With DFT-PBE, we obtain for In₄PAs₂Sb (Pmm2) a lattice constant a of 4.406 Å, a lattice parameter b of 8.849 Å, a c-axis length of 6.233 Å, a density ρ of 5.207 g/cm^3 and an average nearest-neighbour interatomic distance of 2.658 Å.
Calculations on Sr₂SnTiO₆ (I4/m) with MACE-MPA-0 (machine-learned potential) yield a volume of 13 Å3/atom.
With EAM (force field), we obtain for CuAl₅ (Amm2) (remark: doubtful: it relaxed to a cell whose proportions differ from the given one's by over 8%) a Voigt–Reuss–Hill shear modulus of 30.57 GPa and a Hill Young's modulus E_H of 82.50 GPa.
Calculations on SiGe (R-3m) (biaxially strained by +2% in the (10-10) plane) with PET-OMat-S (machine-learned potential) yield a lowest zone-centre optic mode frequency (negative when imaginary) of 85.02 cm⁻¹.
With MACE-MPA-0 (machine-learned potential), we obtain for Fe₂PtMn₉ (P4/mmm) a volume of 12 Å3/atom.
Calculations on W₄SSe₇ (Cm) (+3% [100] uniaxial strain) with PET-MAD-S 1.6+D3(BJ) (machine-learned potential) yield a strain energy of 1.637 meV/atom and a uniaxial stress (+ tensile, − compressive) of 0.728 GPa.
With DFT (r2SCAN), we obtain for LiPd7 (Fm-3m) a Poisson's ratio (Hill) of 0.365, a longitudinal sound velocity v_l (polycrystalline) of 4.612 km/s, a polycrystalline transverse sound velocity of 2.127 km/s and a Debye temperature (elastic) of 291.2 K.
Calculations on 1T-PtSe₂ with PBE+D3(BJ) yield a D(E_F) of 0.255 states/eV per atom and an average v_F of 4.039 10⁵ m/s.
With MACE-MPA-0 (machine-learned potential), we obtain for InGa₂BN₄ (Cm) a formation enthalpy of -0.2 eV per atom.
With DFT (LDA), we obtain for W₃MoO₁₂ (P4/mmm) (at 3 GPa) a (V − V_0)/V_0 of -1.149 %.
With DFT (LDA), we obtain for BiScSe₂Te (R3m) a formation enthalpy of -0.9 eV per atom.
With WC, we obtain for TiPtSe2Te2 (P-3m1) (at 3 GPa) a net magnetization of 0.0 μB per atom.
Calculations on MgMnS₂ (P-4m2) with SevenNet-0+D3(BJ) (machine-learned potential) yield a Voigt–Reuss–Hill shear modulus of 17.11 GPa, a Hill Young's modulus E_H of 46.79 GPa, a highest zone-center phonon frequency of the computed cell of 335.7 cm⁻¹, a Poisson's ratio (Hill) of 0.367, a longitudinal sound velocity v_l (polycrystalline) of 5.424 km/s and a polycrystalline transverse sound velocity of 2.486 km/s.
With PBE+D3(BJ), we obtain for SnO (Pmn21) (remark: doubtful) a c-axis length of 3.915 Å.
With DFT-PBE, we obtain for a sheet of Ga2STe2 (remark: without LO-TO splitting) a maximum zone-center phonon frequency (no LO-TO splitting) of 276 cm⁻¹.
Calculations on Ca₆MgTl (R-3m) (biaxially strained by -3% in the (0001) plane) with DFT (r2SCAN) yield a lattice constant a of 5.628 Å, a c-axis length of 28.71 Å, a density ρ of 2.968 g/cm^3, an average nearest-neighbour interatomic distance of 3.431 Å, a minimum first-shell distance around Tl of 3.430 Å and a maximum distance from Tl to its first-shell neighbors of 3.556 Å.